Simulation summary

compound & case & method & remark & O 1s core-level binding energy shift relative to the O average in the defect-free film [eV] \\
\hline
amorphous InGaZnO$_{4}$ generated with a cooling rate of 270 K/ps & O atom (neighbours Ga at 1.87 Å (which has 4 O), In at 2.07 Å (5 O), In at 2.14 Å (5 O); 2.31 Å from the defect) at an O vacancy holding one H (charge +1; as H on metal; the missing O was bonded to 2 In and 1 Ga; nearest metals Ga at 1.9 Å, In at 2.1 Å, In at 2.5 Å, Ga at 3.5 Å and In at 3.5 Å) & HSE06 ΔSCF on r2SCAN geometries & not checked against measurements; a learned potential made the glass; without the cell's charged background, about 0.2 eV higher per unit of positive charge & 0.56 \\